Simulation summary

HSE06 gives a uranium vacancy (VU) in Ba<sub>2</sub>CaUO<sub>6</sub> in C2/m, No. 12 a (-4/-2) transition level above the valence band of 2.68 eV, a (-4/-2) transition level below the conduction band of 1.44 eV, a (-6/-4) transition level above the valence band of 3.00 eV and a (-6/-4) transition level below the conduction band of 1.11 eV.
HSE06 predicts that iron on the gallium site (FeGa) in GaPSeS<sub>3</sub> in P1, No. 1 has a (-1/0) acceptor level above the valence band of 1.18 eV and a (-1/0) acceptor level below the conduction band of 1.96 eV.
r2SCAN with HSE06 band edges gives chromium on the aluminum site (CrAl) in Ba<sub>3</sub>Al<sub>4</sub>O<sub>9</sub> in P-1, No. 2 (2i Wyckoff site with reduced coordinates (0.26, 0.72, 0.43)) a (-1/0) acceptor level above the valence band of 4.51 eV, a (-1/0) acceptor level below the conduction band of 0.90 eV, a (-2/-1) double acceptor level above the valence band of 5.23 eV and a (-2/-1) double acceptor level below the conduction band of 0.19 eV.
r2SCAN with HSE06 band edges gives selenium on the arsenic site (SeAs) in CaGa<sub>2</sub>As<sub>2</sub> in R-3m, No. 166 a (0/+1) donor level above the valence band of 0.39 eV and a (0/+1) donor level below the conduction band of 0.01 eV.
HSE06 gives magnesium substituting for dysprosium in Dy1 P1 S1 Se3 in P-1, No. 2 (remark: 4f levels left out) a (-1/0) acceptor level above the valence band of 0.66 eV and a (-1/0) acceptor level below the conduction band of 1.46 eV.
r2SCAN with HSE06 band edges gives nitrogen on the oxygen site (NO) in Sr<sub>2</sub>In<sub>2</sub>O<sub>5</sub> in C2/m, No. 12 (4i Wyckoff site with reduced coordinates (0.35, 0, 0.08)) a (-1/0) acceptor level above the valence band of 1.67 eV and a (-1/0) acceptor level below the conduction band of 1.36 eV.
HSE06 gives S on N's site in Hf2N2S in Immm a (0/+1) donor level above the valence band of 2.79 eV, a (0/+1) donor level below the conduction band of 0.41 eV, a (-1/0) acceptor level above the valence band of 2.84 eV, a (-1/0) acceptor level below the conduction band of 0.36 eV, a (-2/-1) double acceptor level above the valence band of 2.91 eV and a (-2/-1) double acceptor level below the conduction band of 0.29 eV.
r2SCAN with HSE06 band edges predicts that a boron vacancy (VB) in CuBSeS in Cc, No. 9 has a (-1/0) acceptor level above the valence band of 0.30 eV, a (-1/0) acceptor level below the conduction band of 2.07 eV, a (-2/-1) double acceptor level above the valence band of 0.68 eV, a (-2/-1) double acceptor level below the conduction band of 1.69 eV, a (-3/-2) triple acceptor level above the valence band of 0.89 eV and a (-3/-2) triple acceptor level below the conduction band of 1.48 eV.
HSE06 gives tungsten on the niobium site (WNb) in Li<sub>4</sub>TaNb<sub>3</sub>O<sub>12</sub> in R3, No. 146 (crystallographic site 3a located at 0, 0, 0.11) a (0/+1) donor level above the valence band of 4.16 eV, a (0/+1) donor level below the conduction band of 0.95 eV, a (-1/0) acceptor level above the valence band of 4.37 eV and a (-1/0) acceptor level below the conduction band of 0.74 eV.
r2SCAN with HSE06 band edges gives carbon on the oxygen site (CO) in triclinic tungsten trioxide in P-1, No. 2 (2i Wyckoff site with reduced coordinates (0.22, 0.03, 1.01)) (remark: further charges may be stable) a (0/+1) donor level above the valence band of 2.96 eV and a (0/+1) donor level below the conduction band of 0.01 eV.
HSE06 predicts that a sulfur vacancy (VS) in Zn<sub>4</sub>(P<sub>2</sub>S<sub>6</sub>)<sub>3</sub> in C2/m, No. 12 (4i Wyckoff site with reduced coordinates (0.4, 0, 0.12)) (remark: further charges may be stable; From another starting structure this defect rearranged the whole cell, so a lower form exists, its energies are upper limits, and its levels may be wrong) has a (-2/0) transition level above the valence band of 2.32 eV and a (-2/0) transition level below the conduction band of 0.45 eV.
HSE06 gives O on F's site in Sn3F8 in P21/c (site 4e at 0.31 0.04 0.14) a (-1/+1) transition level above the valence band of 1.44 eV and a (-1/+1) transition level below the conduction band of 3.06 eV.
r2SCAN+rVV10 with HSE06 band edges gives bromine on the selenium site (BrSe) in Ba<sub>2</sub>TeSe<sub>2</sub> in I4/mmm, No. 139 a (0/+1) donor level above the valence band of 0.95 eV and a (0/+1) donor level below the conduction band of 1.02 eV.
PBE0 predicts that the fluorine-silicon pair (F<sub>i</sub>–Si<sub>Zr</sub>) in monoclinic zirconia in P2<sub>1</sub>/c, No. 14 (remark: Si_Zr–F_i(+1) can rearrange into a lower defect; Si_Zr–F_i can rearrange into a lower defect; the host may rearrange around Si_Zr–F_i(+1); the host may rearrange around Si_Zr–F_i(+2)) has a (+1/+2) double donor level above the valence band of 0.81 eV.
r2SCAN+rVV10 with HSE06 band edges gives a gallium vacancy (VGa) in GaAlSb<sub>2</sub> in R3m, No. 160 a (-1/0) acceptor level above the valence band of 0.03 eV, a (-1/0) acceptor level below the conduction band of 1.02 eV, a (-2/-1) double acceptor level above the valence band of 0.49 eV, a (-2/-1) double acceptor level below the conduction band of 0.56 eV, a (-3/-2) triple acceptor level above the valence band of 0.72 eV and a (-3/-2) triple acceptor level below the conduction band of 0.33 eV.
r2SCAN with HSE06 band edges gives Zn vacancy in CdZn3O4 in Pmn21 (site 4b at 0.25 0.34 0.5) a (-2/-1) double acceptor level above the valence band of 1.20 eV and a (-2/-1) double acceptor level below the conduction band of 0.78 eV.
r2SCAN with HSE06 band edges gives titanium on the tantalum site (TiTa) in scandium tantalate in Pnc2, No. 30 a (-2/-1) double acceptor level above the valence band of 4.69 eV and a (-2/-1) double acceptor level below the conduction band of 0.55 eV.
r2SCAN+rVV10 with HSE06 band edges gives nitrogen on the tellurium site (NTe) in Bi<sub>2</sub>TeS<sub>2</sub> in R3m, No. 160 (remark: further charges may be stable) a (-1/+1) transition level above the valence band of 0.06 eV and a (-1/+1) transition level below the conduction band of 1.10 eV.
DD-RSH-CAM gives an oxygen vacancy (VO) in BiRhO<sub>3</sub> in Pnma, No. 62 (crystallographic site 8d, x/a = 0.19, y/b = 0.54, z/c = 0.67) a (-1/0) acceptor level above the valence band of 0.74 eV and a (-1/0) acceptor level below the conduction band of 1.15 eV.
DD-RSH-CAM gives a hydrogen interstitial (H<sub>i</sub>) in Ca<sub>2</sub>ZrO<sub>4</sub> in Pbam, No. 55 a (-1/+1) transition level above the valence band of 4.68 eV and a (-1/+1) transition level below the conduction band of 2.27 eV.
HSE06 gives antimony on the tin site (SbSn) in MgAgAs-type ScAuSn a (0/+1) donor level above the valence band of 0.29 eV and a (0/+1) donor level below the conduction band of 0.02 eV.
r2SCAN+rVV10 with HSE06 band edges predicts that iodine on the selenium site (ISe) in β-indium monoselenide in P6<sub>3</sub>/mmc, No. 194 has a (0/+1) donor level above the valence band of 1.18 eV and a (0/+1) donor level below the conduction band of 0.02 eV.
r2SCAN+rVV10 with HSE06 band edges gives O vacancy in Te2SO7 in Pmn21 (site 2a at 0 0.06 0.91) (remark: further charges may be stable; The perfect crystal gains by a distortion that a defect or a carrier set off in another calculation, so it is probably unstable at 0 K, and these numbers are for the undistorted form) a (0/+2) transition level above the valence band of 1.73 eV and a (0/+2) transition level below the conduction band of 2.73 eV.
HSE06 predicts that a hydrogen interstitial (H<sub>i</sub>) in Sr<sub>3</sub>CaHf<sub>4</sub>O<sub>12</sub> in Pm, No. 6 has a (-1/+1) transition level above the valence band of 4.23 eV and a (-1/+1) transition level below the conduction band of 1.68 eV.
HSE06 predicts that Li vacancy in Li2Mg2(SO4)3 in Pbcn (remark: further charges may be stable) has a (-1/0) acceptor level above the valence band of 0.74 eV and a (-1/0) acceptor level below the conduction band of 7.03 eV.
PBE0 gives Fe on Ga's site next to S on O's site in β-Ga2O3 in C2/m a (0/+2) transition level above the valence band of 1.97 eV and a (-1/0) acceptor level above the valence band of 3.99 eV.
r2SCAN+rVV10 with HSE06 band edges predicts that dysprosium on the cadmium site (DyCd) in Ag<sub>2</sub>CdSnS<sub>4</sub> in I-42m, No. 121 (remark: 4f levels left out) has a (0/+1) donor level above the valence band of 1.29 eV and a (0/+1) donor level below the conduction band of 0.02 eV.
DD-RSH-CAM gives a silicon vacancy (VSi) in Ge<sub>5</sub>Si<sub>11</sub> in P1, No. 1 (crystallographic site 1a located at 1.0, 0.5, 0.5) a (+1/+2) double donor level above the valence band of 0.00 eV, a (+1/+2) double donor level below the conduction band of 1.00 eV, a (0/+1) donor level above the valence band of 0.19 eV and a (0/+1) donor level below the conduction band of 0.82 eV.
r2SCAN gives B on Si's site next to Te on Si's site in diamond cubic Si in Fd-3m a (0/+1) donor level above the valence band of 0.70 eV.
r2SCAN with HSE06 band edges gives nitrogen on the oxygen site (NO) in Ga<sub>7</sub>AlO<sub>12</sub> in P-1, No. 2 (2i Wyckoff site with reduced coordinates (0.29, 0.06, 0.28)) a (0/+1) donor level above the valence band of 1.16 eV, a (0/+1) donor level below the conduction band of 3.22 eV, a (-1/0) acceptor level above the valence band of 1.86 eV and a (-1/0) acceptor level below the conduction band of 2.52 eV.
r2SCAN with HSE06 band edges gives Al on Si's site in Ag2ZnSiS4 in Pc (remark: further charges may be stable) a (-1/+1) transition level above the valence band of 0.16 eV and a (-1/+1) transition level below the conduction band of 2.80 eV.
HSE06 predicts that a barium vacancy (VBa) in BaMgO<sub>2</sub> in Cmcm, No. 63 (remark: further charges may be stable) has a (-2/0) transition level above the valence band of 0.72 eV and a (-2/0) transition level below the conduction band of 3.97 eV.